Calculated properties

Crystal  Space group  Case  Theory  Remark  Result
HfMoO5  Pm  -  SCAN  -  atomic volume 12.7 Å³ per atom
KAsF6 (potassium hexafluoroarsenate)  R-3m  (11-20)-oriented surface, 15.0 Å film  hybrid DFT (HSE06)  -  nearest-neighbor distance averaged over all atoms 1.879 Å; geometric slab thickness excluding atomic radii 13.85 Å; shortest nearest-neighbor distance 1.720 Å
Ir4O19PW4  Cm  -  hybrid DFT (HSE06)  -  electronic DOS in a window of about ±0.4 eV centered on the Fermi energy 0.230 states/eV per atom
Pt5Cu4  I4/mmm  -  DFT (r2SCAN)  -  electronic DOS in a window of about ±0.2 eV centered on the Fermi energy 0.843 states/eV per atom
GaS6Y3  Cmc2_1  Sn dopant on a Ga site (SnGa), 1 in 4  TM  doubtful: it includes the strain energy of another functional's geometry  energy of substitution 1.59 eV
Co3Ni3W2  R32  -  WC  doubtful: it includes the strain energy of another functional's geometry  ΔEf -0.05 eV per atom
Cd5MgSeTe5  Pm  S dopant on a Te site (STe) (site 1 of 5), 1 in 10  r2SCAN+D4+SOC  doubtful: it includes the strain energy of another functional's geometry  energy of substitution -0.50 eV
Al4CoCu2  R-3m  (11-20)-oriented surface, 4.1 Å film  DFT (r2SCAN)  -  surface energy σ 1.45 J/m²